{"formula": "MgTiTa", "sg": "P4/nmm", "case": "Al substituting for Mg, 25% Al", "xc": "HSE", "density of states N(E) averaged over approximately E_F ± 0.4 eV [states/eV per atom]": 0.635}
{"formula": "Ti3MoCo2Si3", "sg": "#38", "xc": "r²SCAN", "density of states N(E) averaged over approximately E_F ± 0.4 eV [states/eV per atom]": 0.530}
{"formula": "Pt5Pd", "sg": "#10", "xc": "GGA-PBEsol", "density of states N(E) averaged over approximately E_F ± 0.4 eV [states/eV per atom]": 1.126}
{"formula": "Nb4WSe10", "sg": "Cm", "xc": "r²SCAN", "density of states N(E) averaged over approximately E_F ± 0.4 eV [states/eV per atom]": 0.590}
{"formula": "Fe2CoPt3", "sg": "#123", "case": "Pd-on-Pt substitution (site 3 of 4), 16.7% Pd", "xc": "r²SCAN", "density of states N(E) averaged over approximately E_F ± 0.4 eV [states/eV per atom]": 0.662, "spin polarisation near the Fermi level [%]": -56.93, "net magnetic moment of the simulation cell (spin only) [μB]": 18.66, "highest spin magnetic moment among all atomic sites [μB]": 3.181}
{"formula": "OsOCl2", "sg": "Immm", "xc": "r²SCAN", "density of states N(E) averaged over approximately E_F ± 0.4 eV [states/eV per atom]": 0.196}
{"formula": "SnGe5", "sg": "#164", "xc": "HSE", "remark": "doubtful", "density of states N(E) averaged over approximately E_F ± 0.4 eV [states/eV per atom]": 0.081}
{"formula": "A15 Nb3Ir", "case": "Re-on-Nb substitution, 1 in 24", "xc": "r²SCAN", "density of states N(E) averaged over approximately E_F ± 0.4 eV [states/eV per atom]": 0.721}
{"formula": "NiAs-type aluminium arsenide", "case": "Bi-on-Al substitution, 4.17% Bi", "xc": "r²SCAN", "density of states N(E) averaged over approximately E_F ± 0.4 eV [states/eV per atom]": 0.177}
{"formula": "Hf5Ge3", "sg": "P63/mcm", "case": "Ti substituting for Hf (8-fold site), 10% Ti", "xc": "HSE", "density of states N(E) averaged over approximately E_F ± 0.4 eV [states/eV per atom]": 0.374}
{"formula": "Zr3Ni4Si4", "sg": "#71", "xc": "LDA", "density of states N(E) averaged over approximately E_F ± 0.4 eV [states/eV per atom]": 0.425}
{"formula": "USbTe", "sg": "#129", "case": "neutral Sb-on-Te antisite, 24-atom cell", "xc": "HSE", "density of states N(E) averaged over approximately E_F ± 0.4 eV [states/eV per atom]": 0.346, "spin polarisation near the Fermi level [%]": 42.42, "net magnetic moment of the simulation cell (spin only) [μB]": 20.02, "highest spin magnetic moment among all atomic sites [μB]": 2.668}
{"formula": "RuNi4Si10", "sg": "C2/m", "case": "Pt substituting for Ni (site 2 of 2), 1 in 12", "xc": "LDA", "density of states N(E) averaged over approximately E_F ± 0.4 eV [states/eV per atom]": 0.268}
{"formula": "Sr7In3O2", "sg": "#10", "case": "Fe-on-In substitution (next to 2 In and 10 Sr), 1 in 6", "xc": "r²SCAN", "density of states N(E) averaged over approximately E_F ± 0.4 eV [states/eV per atom]": 0.436, "spin polarisation near the Fermi level [%]": -4.54, "net magnetic moment of the simulation cell (spin only) [μB]": 3.575, "highest spin magnetic moment among all atomic sites [μB]": 3.282}
{"formula": "Y2Pd5Si2", "sg": "#123", "case": "As-on-Si substitution, 1 in 8", "xc": "HSE12s", "density of states N(E) averaged over approximately E_F ± 0.4 eV [states/eV per atom]": 0.250}
{"formula": "Mg2TaPd9", "sg": "#123", "case": "neutral Pd vacancy defect (site 1 of 4), 24-atom cell", "xc": "r²SCAN", "density of states N(E) averaged over approximately E_F ± 0.4 eV [states/eV per atom]": 0.654}
{"formula": "W2Ru3Co3", "sg": "#187", "case": "Mo-on-W substitution (site 2 of 2), 1 in 6", "xc": "HSE12s", "density of states N(E) averaged over approximately E_F ± 0.4 eV [states/eV per atom]": 0.406}
{"formula": "YAu2Al3", "sg": "#191", "case": "Ge-on-Al substitution, 1 in 18", "xc": "HSE", "density of states N(E) averaged over approximately E_F ± 0.4 eV [states/eV per atom]": 0.257}
{"formula": "VIr8", "sg": "#139", "case": "neutral Ir vacancy defect (next to 10 Ir and 2 V), 27-atom cell", "xc": "r²SCAN", "density of states N(E) averaged over approximately E_F ± 0.4 eV [states/eV per atom]": 0.921}
{"formula": "Ti4Mo2Si5", "sg": "C2/c", "xc": "r²SCAN", "density of states N(E) averaged over approximately E_F ± 0.4 eV [states/eV per atom]": 0.453}
{"formula": "Ta3W3C2N4", "sg": "P3m1", "xc": "rev-vdW-DF2", "density of states N(E) averaged over approximately E_F ± 0.4 eV [states/eV per atom]": 0.185}
{"formula": "Cu3SiTe4", "sg": "#121", "xc": "GGA-PBEsol", "density of states N(E) averaged over approximately E_F ± 0.4 eV [states/eV per atom]": 0.419}
{"formula": "Sc4ZnS2", "sg": "#11", "case": "Cl-on-S substitution, 1 in 8", "xc": "r²SCAN", "density of states N(E) averaged over approximately E_F ± 0.4 eV [states/eV per atom]": 0.629}
{"formula": "Sr2Pd4Zn3In", "sg": "#115", "case": "neutral Sr vacancy defect, 30-atom cell", "xc": "OFR2", "density of states N(E) averaged over approximately E_F ± 0.4 eV [states/eV per atom]": 0.374}
{"formula": "WTiMo2S8", "sg": "Pmm2", "xc": "GFN1-xTB (tight binding)", "remark": "doubtful: it relaxed to a cell whose proportions differ from the given one's by over 8%", "density of states N(E) averaged over approximately E_F ± 0.4 eV [states/eV per atom]": 0.419}
{"formula": "Ta2V3Sn", "sg": "P63/mmc", "xc": "MS-PBEl", "density of states N(E) averaged over approximately E_F ± 0.4 eV [states/eV per atom]": 1.112}
{"formula": "CoSeS", "sg": "#198", "case": "O-on-S substitution, 1 in 8", "xc": "GGA-PBEsol", "density of states N(E) averaged over approximately E_F ± 0.4 eV [states/eV per atom]": 0.710}
{"formula": "Sc4P3Te", "sg": "#194", "case": "S-on-P substitution (site 1 of 2), 1 in 18", "xc": "GGA-PBEsol", "density of states N(E) averaged over approximately E_F ± 0.4 eV [states/eV per atom]": 0.287}
{"formula": "TiAl3", "sg": "I4/mmm", "case": "Zn substituting for Ti (site 2 of 2), 25% Zn", "xc": "r²SCAN", "density of states N(E) averaged over approximately E_F ± 0.4 eV [states/eV per atom]": 0.440}
{"formula": "CdSn3Se4", "sg": "#123", "case": "Ge-on-Sn substitution (site 2 of 2), 1 in 12", "xc": "AM05", "remark": "doubtful: the cells may differ in a second way, such as a distortion that only some of them made, so their differences needn't come from the stated change", "density of states N(E) averaged over approximately E_F ± 0.4 eV [states/eV per atom]": 0.062}
{"formula": "pentacopper silicide", "sg": "#8", "case": "neutral Cu vacancy defect (site 1 of 5), 36-atom cell", "xc": "HISS", "density of states N(E) averaged over approximately E_F ± 0.4 eV [states/eV per atom]": 0.214}
{"formula": "Mn6B2Si", "sg": "#71", "case": "neutral Si vacancy defect (12-fold site), 36-atom cell", "xc": "GGA-PBEsol", "remark": "doubtful", "density of states N(E) averaged over approximately E_F ± 0.4 eV [states/eV per atom]": 0.961, "spin polarisation near the Fermi level [%]": -2.56, "net magnetic moment of the simulation cell (spin only) [μB]": 0.428, "highest spin magnetic moment among all atomic sites [μB]": 1.219}